{"formula": "hexagonal MgSc2C2", "sg": "P-6m2", "xc": "MACE-MPA-0 (machine-learned potential)", "remark": "without LO-TO splitting", "highest zone-center phonon [cm-1]": 565}